Task: estimate the r2SCAN+rVV10 result for Zr5Si3(0001) (P63/mcm) grown on Al2O3(0001) (R-3c) (remark: this method failed a lab check: work of separation).
Answer: ideal work of separation 2.81 J m⁻²